Calculated properties

zirconium tantalum niobium nitride (ZrTaNb₂N₄) (space group P3m1, no. 156), under biaxial strain of -2.4% in the (0001) plane
functional: LAK
density of states within about 0.2 eV of the Fermi level: 0.199 states/eV per atom

BAs (space group P63/mmc)
functional: revTPSS
density of states within about 0.2 eV of the Fermi level: 0.313 states/eV per atom
mean Fermi velocity: 11.37 10⁵ m/s
energy relative to the zinc blende structure: 907.6 meV/atom

SnSiGe2 (space group R3m)
functional: r²SCAN
remark: doubtful
density of states within about 0.2 eV of the Fermi level: 0.021 states/eV per atom

palladium nickel germanide (PdNi₃Ge₄) (space group Pm, no. 6)
functional: optB88-vdW
density of states within about 0.2 eV of the Fermi level: 0.347 states/eV per atom

AlGa intermetallic (space group Pnma, no. 62)
functional: PBE
remark: doubtful
density of states within about 0.2 eV of the Fermi level: 0.356 states/eV per atom

L10 NiPt
functional: BLYP
density of states within about 0.2 eV of the Fermi level: 1.520 states/eV per atom
mean Fermi velocity: 3.185 10⁵ m/s
spin polarisation near the Fermi level: -63.95 %
shear modulus (Hill average): 79.35 GPa
Young's modulus (Hill average): 210.9 GPa
elastic constant C11: 316.9 GPa

platinum silicide (PtSi) (space group Pmmn, no. 59), at 8 GPa
functional: vdW-DF-cx
density of states within about 0.2 eV of the Fermi level: 0.124 states/eV per atom

lutetium nickel carbide (LuNiC₂) (space group Amm2, no. 38)
functional: revTPSS
density of states within about 0.2 eV of the Fermi level: 0.270 states/eV per atom
mean Fermi velocity: 3.977 10⁵ m/s

Zr₂SiGe (space group Pmmm, no. 47)
functional: r²SCAN
density of states within about 0.2 eV of the Fermi level: 0.355 states/eV per atom
mean Fermi velocity: 4.772 10⁵ m/s

TaPtS2Se2 (space group P-3m1), +1% biaxial strain in the (0001) plane
functional: LDA
density of states within about 0.2 eV of the Fermi level: 0.360 states/eV per atom

Nb2Mo4IrPt (space group Pm)
functional: PBEsol
density of states within about 0.2 eV of the Fermi level: 1.115 states/eV per atom

SrFeCO₂ (space group P4/mmm, no. 123), uniaxial strain ∥ [001]: +1.5%, transverse dimensions constant
functional: RPBE
density of states within about 0.2 eV of the Fermi level: 0.355 states/eV per atom
spin polarisation near the Fermi level: -3.52 %
largest spin moment on one atom: 2.365 μB
energy relative to the unstrained cell: 2.330 meV/atom
uniaxial stress, positive in tension: 4.338 GPa